Calculated properties

Cs2PtSb2 (space group Cmcm, No. 63) was studied in GW (G0W0@r2SCAN), where its computed direct gap E_g^dir equals 1.45 eV, its renormalisation factor Z at the valence-band maximum equals 0.73, its quasiparticle weight at the conduction band minimum equals 0.75, its computed fundamental gap including spin–orbit effects equals 1.33 eV and its computed direct gap E_g,dir with spin-orbit coupling included equals 1.36 eV.

Rb3Pa3UN8 (space group R-3m, No. 166) was studied in HSE, where its computed direct gap E_g^dir equals 3.12 eV, its computed fundamental gap including spin–orbit effects equals 2.57 eV and its computed direct gap E_g,dir with spin-orbit coupling included equals 2.63 eV.

InSb2S4I (space group C2/m, No. 12) was studied in HSE, where its computed direct gap E_g^dir equals 1.55 eV, its computed fundamental gap including spin–orbit effects equals 1.29 eV and its computed direct gap E_g,dir with spin-orbit coupling included equals 1.38 eV.

Within HSE, Li5MnOF5 (space group P-6m2, No. 187) is found to have a computed direct gap E_g^dir of 3.83 eV.

Within HSE, AgPdSbS3 (space group P212121) is found to have a computed direct gap E_g^dir of 1.66 eV, a computed fundamental gap including spin–orbit effects of 1.59 eV and a computed direct gap E_g,dir with spin-orbit coupling included of 1.64 eV.

KNpO2(CO3) (space group P6_3/mmc, No. 194) was studied in HSE, where its computed direct gap E_g^dir equals 4.08 eV.

Within r²SCAN, RbPt2F11 (space group Ibam, No. 72) is found to have a computed direct gap E_g^dir of 0.33 eV and a computed fundamental gap including spin–orbit effects of 0.34 eV.

Within HSE, C12H14O2 (space group P-1) is found to have a computed direct gap E_g^dir of 3.26 eV and a computed fundamental gap including spin–orbit effects of 3.16 eV.

MgHgS2 (space group I-42d, No. 122) was studied in r²SCAN, where its computed direct gap E_g^dir equals 1.70 eV and its computed fundamental gap including spin–orbit effects equals 1.68 eV.

MnMoSe4 (space group Cm, No. 8) was studied in HSE, where its computed direct gap E_g^dir equals 0.25 eV.

Ga2Sn2Se5 (space group Pna2_1, No. 33) was studied in HSE, where its computed direct gap E_g^dir equals 1.99 eV, its computed fundamental gap including spin–orbit effects equals 1.77 eV and its computed direct gap E_g,dir with spin-orbit coupling included equals 1.94 eV.

Sr3LaMn2Ti2O12 (space group P1) was studied in HSE, where its computed direct gap E_g^dir equals 2.18 eV.